We ran TM on Ni$_2$Pt$_2$CoFe$_3$ [Pmmm, no. 47] and found that its density of states N(E) averaged over approximately E$_F$ ± 0.2 eV is 0.603 states/eV per atom, its spin polarization ratio near the Fermi energy is -41.76 % and its maximum site-projected spin moment is 2.877 Bohr magnetons. We ran HSE06 hybrid DFT on B82 InNi$_2$ and found that its density of states N(E) averaged over approximately E$_F$ ± 0.2 eV is 0.391 states/eV per atom. We ran PBEsol+SOC on Mn2RuAuSb2 [P-4m2] (+3% uniaxial strain along [110]) and found that its density of states N(E) averaged over approximately E$_F$ ± 0.2 eV is 0.505 states/eV per atom, its maximum site-projected spin moment is 3.578 Bohr magnetons and its largest single-atom μ$_{orb}$ (magnitude) is 0.066 Bohr magnetons. When BiPd$_6$As [R-3m, no. 166] (uniaxial strain ∥ [0001]: +1.5%) is calculated with BLYP, the density of states N(E) averaged over approximately E$_F$ ± 0.2 eV is 0.621 states/eV per atom. When PdNi2BiIn6 [Pm] is calculated with GGA-PBEsol, the density of states N(E) averaged over approximately E$_F$ ± 0.2 eV is 0.461 states/eV per atom. When Fe$_5$Si [P-62m, no. 189] (in the unit cell of Ni$_5$Si) is calculated with GGA-PBEsol, the density of states N(E) averaged over approximately E$_F$ ± 0.2 eV is 1.158 states/eV per atom, the spin polarization ratio near the Fermi energy is 21.07 % and the maximum site-projected spin moment is 0.977 Bohr magnetons. We ran r2SCAN meta-GGA on Co$_2$Ta [Fd-3m, no. 227] (-0.75% (001) biaxial strain) and found that its density of states N(E) averaged over approximately E$_F$ ± 0.2 eV is 0.777 states/eV per atom, its spin polarization ratio near the Fermi energy is 24.27 % and its maximum site-projected spin moment is 1.497 Bohr magnetons. We ran GGA-PBEsol on WCrN$_2$ [Pmm2, no. 25] (+1.6% (001) biaxial strain, out-of-plane dimension fixed) and found that its density of states N(E) averaged over approximately E$_F$ ± 0.2 eV is 0.647 states/eV per atom, its mean Fermi speed is 3.315 10⁵ m/s, its strain energy E$_s$ is 13.20 meV atom⁻¹ and its ⟨σ$_∥$⟩ (tension positive) is 14.76 GPa. We ran DFT-LDA on Ta2MnNi [P4/mmm] (on the lattice of Ta2MnRu) and found that its density of states N(E) averaged over approximately E$_F$ ± 0.2 eV is 0.992 states/eV per atom and its mean Fermi speed is 3.020 10⁵ m/s. When CoCa$_8$ [Fm-3m, no. 225] (uniaxial strain ∥ [110]: +0.75%) is calculated with r2SCAN meta-GGA (remark: doubtful), the density of states N(E) averaged over approximately E$_F$ ± 0.2 eV is 0.753 states/eV per atom. When Ti$_2$ZrCr$_2$CO$_4$ [Imm2, no. 44] is calculated with r2SCAN meta-GGA (remark: doubtful), the density of states N(E) averaged over approximately E$_F$ ± 0.2 eV is 0.414 states/eV per atom, the spin polarization ratio near the Fermi energy is 1.52 % and the maximum site-projected spin moment is 3.148 Bohr magnetons. We ran r2SCAN meta-GGA on Ru$_3$V$_5$ [P4/mmm, no. 123] (+2.25% (001) biaxial strain) and found that its density of states N(E) averaged over approximately E$_F$ ± 0.2 eV is 1.095 states/eV per atom, its strain energy E$_s$ is 18.63 meV atom⁻¹ and its ⟨σ$_∥$⟩ (tension positive) is 9.921 GPa. We ran SCAN on Fe2AsBr [R3m] (remark: not the ground state) and found that its density of states N(E) averaged over approximately E$_F$ ± 0.2 eV is 0.725 states/eV per atom, its mean Fermi speed is 1.834 10⁵ m/s, its spin polarization ratio near the Fermi energy is -70.42 % and its maximum site-projected spin moment is 3.119 Bohr magnetons. We ran GGA-PBEsol on AuNb$_3$Ta$_2$ [Cmmm, no. 65] and found that its density of states N(E) averaged over approximately E$_F$ ± 0.2 eV is 0.948 states/eV per atom, its G$_H$ is 67.10 GPa, its Young's modulus E in the Hill approximation is 181.1 GPa, its Poisson's ratio ν$_H$ in the Hill approximation is 0.349, its longitudinal sound speed in the polycrystalline material is 4.661 km/s and its transverse acoustic velocity v$_T$ in polycrystalline form is 2.243 km/s. When La$_5$As$_4$Bi [I4/mmm, no. 139] (uniaxial strain ∥ [110]: -3%) is calculated with r2SCAN meta-GGA, the density of states N(E) averaged over approximately E$_F$ ± 0.2 eV is 0.058 states/eV per atom, the strain energy E$_s$ is 14.18 meV atom⁻¹ and the longitudinal stress in uniaxial tension (+) or compression (−) is -5.129 GPa. We ran TPSS on La2AlSi [Amm2] (-4.5% biaxial strain in the (010) plane) and found that its density of states N(E) averaged over approximately E$_F$ ± 0.2 eV is 0.716 states/eV per atom. We ran LAK on ordered Zr$_{0.5}$Ti$_{0.5}$SnSe [P4mm, no. 99] (at 3 GPa) and found that its density of states N(E) averaged over approximately E$_F$ ± 0.2 eV is 0.343 states/eV per atom. We ran HSE06 hybrid DFT on AgTl$_2$Sb [Amm2, no. 38] (at 0.5 GPa) and found that its density of states N(E) averaged over approximately E$_F$ ± 0.2 eV is 0.245 states/eV per atom and its mean Fermi speed is 9.057 10⁵ m/s. We ran WC on Bi$_4$Ag$_2$Ba$_3$ [C2/m, no. 12] (in the unit cell of Ba$_3$Ag$_2$Sb$_4$) (remark: doubtful: a control may not isolate what it is meant to, or may not be quite as described) and found that its density of states N(E) averaged over approximately E$_F$ ± 0.2 eV is 0.230 states/eV per atom. We ran HSE06 hybrid DFT on AuFeY$_2$ [P4/mmm, no. 123] (-0.75% (001) biaxial strain) (remark: doubtful) and found that its density of states N(E) averaged over approximately E$_F$ ± 0.2 eV is 0.469 states/eV per atom, its spin polarization ratio near the Fermi energy is 17.15 % and its maximum site-projected spin moment is 2.701 Bohr magnetons. We ran OFR2 on WPtCu [I4mm] and found that its density of states N(E) averaged over approximately E$_F$ ± 0.2 eV is 0.469 states/eV per atom and its mean Fermi speed is 4.643 10⁵ m/s. When V$_2$Ti$_2$C$_3$ [R3m, no. 160] (+2% (0001) biaxial strain) is calculated with rev-vdW-DF2, the density of states N(E) averaged over approximately E$_F$ ± 0.2 eV is 0.541 states/eV per atom. We ran HSE06 hybrid DFT on AgAuTi [I4mm, no. 107] (in the unit cell of ScAuAg) and found that its density of states N(E) averaged over approximately E$_F$ ± 0.2 eV is 0.348 states/eV per atom, its spin polarization ratio near the Fermi energy is 10.23 % and its maximum site-projected spin moment is 0.950 Bohr magnetons. When Pd$_3$Sc$_2$Y [P4/mmm, no. 123] (-1.6% (001) biaxial strain) is calculated with LAK, the density of states N(E) averaged over approximately E$_F$ ± 0.2 eV is 0.593 states/eV per atom. When ordered PtSSe$_{0.5}$Te$_{0.5}$ [Cm, no. 8] is calculated with DFT-LDA, the density of states N(E) averaged over approximately E$_F$ ± 0.2 eV is 0.242 states/eV per atom. Measurements on unstrained CoPd3 (phase not stated) find an ordered moment of 2 μB (for Co, neutron diffraction). When CoPd$_3$ [P6$_3$/mmc, no. 194] (+1.5% (0001) biaxial strain, out-of-plane dimension fixed) is calculated with DFT-LDA, the density of states N(E) averaged over approximately E$_F$ ± 0.2 eV is 1.482 states/eV per atom, the spin polarization ratio near the Fermi energy is -74.70 % and the maximum site-projected spin moment is 2.130 Bohr magnetons. We ran GGA-PBEsol on GaB$_2$As$_2$Sb [Imm2, no. 44] (+1% (100) biaxial strain, out-of-plane dimension fixed) and found that its density of states N(E) averaged over approximately E$_F$ ± 0.2 eV is 0.196 states/eV per atom, its strain energy E$_s$ is 2.816 meV atom⁻¹ and its ⟨σ$_∥$⟩ (tension positive) is 2.502 GPa. When VTiSi [P4/nmm, no. 129] is calculated with r2SCAN meta-GGA, the density of states N(E) averaged over approximately E$_F$ ± 0.2 eV is 0.535 states/eV per atom. When BiMg$_5$Ga$_2$ [I4/mmm, no. 139] (-0.8% (001) biaxial strain) is calculated with HSE06 hybrid DFT, the density of states N(E) averaged over approximately E$_F$ ± 0.2 eV is 0.395 states/eV per atom. We ran DFT-LDA on tantalum phosphide (TaP) [P-62m, no. 189] and found that its density of states N(E) averaged over approximately E$_F$ ± 0.2 eV is 0.409 states/eV per atom. We ran WC on Al$_3$Pd$_2$Y [P6/mmm, no. 191] and found that its density of states N(E) averaged over approximately E$_F$ ± 0.2 eV is 0.422 states/eV per atom. When Ga$_2$In [I4/mmm, no. 139] (in the unit cell of InSn$_2$) is calculated with GGA-PBEsol, the density of states N(E) averaged over approximately E$_F$ ± 0.2 eV is 0.509 states/eV per atom, the mean Fermi speed is 8.876 10⁵ m/s, the elastic stiffness coefficient c$_{11}$ is 16.49 GPa, the elastic stiffness coefficient c$_{12}$ is 1.87 GPa, the elastic stiffness coefficient c$_{13}$ is 5.73 GPa and the elastic stiffness coefficient c$_{33}$ is 4.19 GPa.